DFT results

We ran vdW-DF on a neutral Se antisite on the Cu site (Se_{Cu}) in a sheet of Cu2Sb2Se5 (36-atom cell) and found that its density of electronic states g(E) within roughly 0.4 eV on either side of the Fermi level is 0.510 states/eV per atom.
We ran HSE06 on the neutral Se vacancy (V_{Se}) in Cd4MnSe4Te (I-4, tetragonal) (30-atom cell) and found that its computed largest eigenvalue gap in the neighborhood of the Fermi level is 1.976 eV, its computed HOMO-LUMO energy gap ΔEHL is 1.976 eV, its total spin magnetic moment of the cell is 15 Bohr magnetons and its highest spin moment of any atom is 4.590 Bohr magnetons.